Computed values

crystal  case  method  remark  result
W(110), with half a layer of O in threefold hollows (2×1)  1.13 nm² cell  rev-vdW-DF2//r2SCAN+rVV10  -  electronic work function 5.27 eV
amorphous multicomponent oxide with In, Ga and Zn cations in a mole ratio of 2:3:1  Ga atom (bonded to 3 O and 1 H; to 4 O without the defect; 1.56 Å from the defect) at an O vacancy with one H 2.9 Å away (charge -1; as H on metal; the missing O was bonded to 1 In and 2 Ga; the metals nearest to the vacant site are Ga at 1.4 Å, Ga at 1.6 Å, In at 2.2 Å, Ga at 2.8 Å and Ga at 3.5 Å)  HSE06 on r2SCAN geometries  such values missed their lab check; a learned potential made the glass; metals trap two of the electrons, and in HSE06 such forms are almost never as stable as charge +1  C_Q(⁷¹Ga) -13.5 MHz
InSb (F-43m) at a substitutional Sn doping level of 2.3×10²⁰ cm⁻³ (In-site dopant fraction x = 1.56%)  ordered neutral dopants, lattice constants fixed at pristine r2SCAN+rVV10 values  DFT-r2SCAN  not checked against measurements  (E_F − E_CBM)_SOC − (E_F − E_CBM)_noSOC for the rigid-band pristine host with the same number of electrons -0.123 eV
the intermediate in the aqueous cleavage of the Si-O bond of Si(OH)3-OSi(CH3)3 (a cluster model of a silylated oxide or low-k film) by OH⁻  3 further explicit waters, etchant at 1 mol/L, associative path; at this point: adduct  ωB97M-V/SMD//B3LYP-D4  -  WBI(Si–O_leaving) 0.62; IAO partial charge of the central Si 1.85 e; IAO charge on the leaving O -1.00 e
γ-polytype InSe (R3m) where Ge occupies 2% of the In sites, dopant density 3.4 × 10²⁰ cm⁻³  bulk van der Waals crystal, ordered neutral dopants on the site next to 3 Se and 1 In in the layer's upper half along z, lattice fixed at undoped-host r2SCAN+rVV10 values, 3m site, without spin-orbit coupling  TASK on r2SCAN+rVV10 geometries  not checked against measurements; another form is close in energy, and other methods may prefer it; the conduction band edge is ill-defined  dopant-induced shift of the lowest split conduction-band-edge level in the minority spin channel -0.167 eV; spectral weight of the lowest component of the split conduction band minimum in the minority-spin channel 64 %; doping-induced shift of the second-lowest level of the split conduction band edge (minority spin) 0.223 eV; host CBM character of the second-lowest CBM-derived minority-spin level 33 %
a-InGaO (In:Ga = 3:1)  In atom (bonded to 5 O; to 6 O without the defect; 3.23 Å from the defect) at interstitial H (charge +1; as a hydroxyl; nearest metals In at 2.6 Å, In at 2.6 Å, In at 2.6 Å, In at 2.8 Å and In at 3.2 Å)  HSE06 on r2SCAN geometries  such values missed their lab check, which had only other elements; a learned potential made the glass; includes a lasting rearrangement of the glass  indium-115 quadrupolar coupling C_Q -378 MHz
clean InAs(110)  gain peak (mostly the umbrella of CH3 bonded to Si) in the infrared difference spectrum (after less before, reacting groups only, field normal to the surface, 20 cm-1 line width) of the step SiMe3(NMe2) → SiMe3* + NMe2*, 1.6 nm² surface cell  r2SCAN+rVV10  not checked against measurements; the product may have lower forms  integrated absorption intensity A gained per cell, as for one IR line of equal height 7.1 km/mol
homogeneous gas reaction in which WBr5 and TiCl4 swap ligands to yield WBr4Cl and TiBrCl3  -  ωB97X-D3(BJ)  -  transition-state entropy at 298 K and 1 bar (relative to the separated reactants, doublet path, step 2 of 2) -192.3 J/(mol K); zero-point contribution to the transition-state enthalpy (relative to the separated reactants, doublet path, step 2 of 2) 2.5 kJ/mol
amorphous multicomponent oxide with In, Ga and Zn cations in a mole ratio of 2:1:1  Zn atom (bonded to 4 O; 3.52 Å from the defect) at an O vacancy (charge 0; the missing O was bonded to 1 In and 2 Ga; nearest metals In at 1.6 Å, Ga at 1.7 Å, Ga at 2.2 Å, Zn at 3.4 Å and Zn at 3.5 Å)  HSE06 on r2SCAN geometries  such values missed their lab check; a learned potential made the glass  zinc-67 quadrupolar coupling C_Q 24.8 MHz
gas-phase oxidative addition of CH3OH to Rh(Me-amd)(CO)2 to give RhH(Me-amd)(CH3O)(CO)2  Me-amd: N,N'-dimethylacetamidinate  ωB97X-D3(BJ)  a species has a lower, rearranged form  O–H distance in the product (broken bond) 2.59 Å; Mayer bond order (MBO) of the cleaved O–H bond in the product 0.00; length of the newly formed Rh–O bond in the product 2.00 Å; MBO of the newly formed Rh–O bond in the product 0.72; length of the newly formed Rh–H bond in the product 1.56 Å; MBO of the newly formed Rh–H bond in the product 0.87
transition state of the gas-phase ligand exchange Nb(N(CH3)2)5 + Al(CH3)3 → Nb(N(CH3)2)4(CH3) + Al(N(CH3)2)(CH3)2  singlet pathway  ωB97X-D3(BJ)  -  Al···N separation in the nascent bond 1.92 Å; Mayer's bond order for the nascent aluminum-nitrogen bond 0.60
ferroelectric o-phase (Pca21) ZrO2 (001) layer between two grounded Ti-terminated TiB2 (0001) contacts  8 cation planes thick, AlB2-type TiB2 strained to fit the film, abrupt single-domain model, polarization counted from cubic fluorite, at the interface that the polarization points toward  r2SCAN+rVV10  not checked against measurements; the film became distorted at an interface; the film reconstructed here  N_contacts/A for O(film)–Ti(electrode) 22.5 per nm²; shortest O(film)–Ti(electrode) distance 2.09 Å; average O(film)–Ti(electrode) bond length 2.19 Å; N_contacts/A for Zr(film)–Ti(electrode) 23.8 per nm²; shortest Zr(film)–Ti(electrode) distance 2.86 Å; average Zr(film)–Ti(electrode) bond length 3.28 Å
a-GaZnO (Ga:Zn = 1:2)  O atom (neighbours Ga at 1.95 Å (which has 4 O), Ga at 1.95 Å (4 O), Ga at 1.97 Å (3 O), Zn at 2.20 Å (4 O); 2.59 Å from the defect) at an O vacancy (charge 0; the missing O was bonded to 2 Ga and 2 Zn; nearest metals Ga at 1.6 Å, Ga at 1.7 Å, Zn at 2.6 Å, Zn at 2.8 Å and Zn at 3.3 Å), broadening of 1 eV, energy axis shifted so the ZnO peak matches experiment  LAK with a full core hole on r2SCAN geometries  not checked against measurements; a learned potential made the glass; includes a lasting rearrangement of the glass  peak photoabsorption cross section in the single-peaked O K-edge spectrum 1.51 Mb
surface reaction NH3(ads) → NH2(ads) + H(ads) on Rh(111) precovered with 1.9 ethylcyclopentadienyl groups per nm²  supercell area of 1.57 nm²  rev-vdW-DF2  this method missed its lab check on clean surfaces' barriers  activation barrier relative to the adsorbed reactant 1.12 eV; E_a,rev (from separately adsorbed products) 1.14 eV; energy of the activated complex relative to the reactant in the gas phase 0.42 eV
m-phase HfO2(001) contacted on both sides by Ti3AlC(001)  Al atom (bonded to 8 Ti at 2.63 to 2.84 Å and 1 Nb at 2.65 Å; bonded to the added Nb; 0.3 Å into the electrode from the electrode's outer plane) at Nb on Hf's site (2.2 Å into the monoclinic HfO2(001) from the electrode's outer plane) in a stack  DFT-r2SCAN  one small model of the interface; the stack's own moments are left out  aluminum net charge from Bader partitioning of the ground-state density -0.71 e
baddeleyite-type hafnium dioxide  substitutional Lu on the Hf site paired with substitutional Si on the Hf site (Lu_{Hf}–Si_{Hf}), charge 0, spin 1/2, about C1 symmetry, nucleus: Hf with 7 O at 2.02 to 2.32 Å, 2.11 Å from the atom with the most spin  PBEsol on HSE06 geometries  a lower, rearranged state exists  spin density integrated over the atom's Voronoi cell 0.000 electrons